Simulation summary

KTiIO₆ [P312], (0001) facet by r2SCAN (remark: may be polar) -> surface energy γ 0.93 J/m2
LiPd₃Si₂ [P2₁/m], (211̄) facet by r2SCAN -> surface energy γ 1.03 J/m2
Zr9C4O2 [P-3c1], (10-14) surface by r2SCAN -> surface energy γ 1.81 J/m2
Fe₂Co₃Ga [P3̄m1], (101̄3) facet by RPBE -> surface energy γ 2.00 J/m2
Ca₂Sb₂S₅ [P2₁/c], (100) facet by r²SCAN+rVV10 -> surface energy γ 0.43 J/m2
SrCeO3 [Pnma], (121) surface by r2SCAN -> surface energy γ 0.93 J/m2
TlAs [P4/nmm], (102) facet by r²SCAN+rVV10 -> surface energy γ 0.27 J/m2
Hg2InBr [Cmcm], (151) surface by r²SCAN+rVV10 (remark: perhaps lowered by a distortion) -> surface energy γ 0.31 J/m2
CaSn3Te4 [R-3m], (01-15) surface by r²SCAN+rVV10 -> surface energy γ 0.38 J/m2
Y3Ge2 [P4/mbm], (111) surface by r2SCAN -> surface energy γ 1.18 J/m2
ZrTi₂Ga₅ [I4/mmm], (116) facet by r2SCAN -> surface energy γ 1.50 J/m2
Heusler-type Mn₃Si, (100) facet by r2SCAN -> surface energy γ 1.74 J/m2
half-Heusler HoAuPb, (331) facet by r2SCAN -> surface energy γ 1.22 J/m2
Sc₃MgPt₂ [Fd3̄m], (110) facet by r2SCAN -> surface energy γ 1.35 J/m2
Y₆Bi₁₇NbO₃₆ [P1], (111̄) facet by r2SCAN (remark: perhaps lowered by a distortion) -> surface energy γ 0.59 J/m2
BaPd₃Au₂ [Cmmm], (131) facet by r2SCAN -> surface energy γ 1.09 J/m2
Y2Ni2In [P4/mbm], (201) surface, no spin by r2SCAN -> surface energy γ 1.19 J/m2
BePbP2 [I-42d], (001) surface by r2SCAN -> surface energy γ 0.66 J/m2
HfZr5N3 [Cmmm], (100) surface by r2SCAN -> surface energy γ 2.20 J/m2
ordered Hg₀.₂₅Zn₀.₇₅Te [Pmn2₁], (230) facet by r2SCAN -> surface energy γ 0.22 J/m2
lacunar spinel GaMo₄S₈ [F4̄3m], (100) facet by r2SCAN -> surface energy γ 0.47 J/m2
Y₃IrO [Cmcm], (001) facet by r²SCAN+rVV10 -> surface energy γ 1.22 J/m2
CdSe [P6₃mc], (101̄2) facet by r²SCAN+rVV10 (remark: may be polar) -> surface energy γ 0.78 J/m2
Ti₂VO₆ [P4₂/mnm], (100) facet by r²SCAN+U+rVV10 -> surface energy γ 1.23 J/m2
ordered Mg₀.₈Cd₀.₂Te [P3m1], (112̄0) facet by r2SCAN -> surface energy γ 0.33 J/m2
TiSe₃ [P2₁/m], (100) facet by r²SCAN+D4 -> surface energy γ 0.24 J/m2
Sc₁₇GaMo₃O₃₆ [P1], (100) facet by r2SCAN -> surface energy γ 0.84 J/m2
SrAg8In4 [I4/mmm], (321) surface by r2SCAN (remark: perhaps lowered by a distortion) -> surface energy γ 0.66 J/m2
Zr₆C₂O [Pnnm], (112) facet by r2SCAN -> surface energy γ 1.98 J/m2
Ta₂Be₃ [P3̄m1], (101̄1) facet by r2SCAN -> surface energy γ 2.75 J/m2
HfNbB₃ [Cmcm], (170) facet by r2SCAN -> surface energy γ 3.16 J/m2
bcc Nb, (100) facet by r²SCAN+D4 -> surface energy γ 2.57 J/m2 [measured: Nb (Im-3m): mean surface energy 2.1 J/m² (high temperature, near melting point)]